DFT results

We ran r2SCAN on Cu3NbSe2S2 in Cmm2, no. 35 (-0.5% equibiaxial strain in (001)) and found that its m_h* (harmonic average over directions) is 0.685 m_0, its strain energy per atom is 0.450 meV/atom and its direction-averaged in-plane stress σ_ip (positive for tension) is -0.523 GPa.
When TiF2Br2 in Cmmm, no. 65 (-2% equibiaxial strain in (010)) is calculated with PBE+D3(BJ), the strain energy per atom is 11.29 meV/atom and the direction-averaged in-plane stress σ_ip (positive for tension) is -3.455 GPa.
We ran TPSS on KIn2CP in P4mm, no. 99 and found that its cell volume per atom is 26.0 A^3/atom.
When GeC in R3m, no. 160 is calculated with r²SCAN+rVV10, the calculated band gap E_g is 2.23 eV.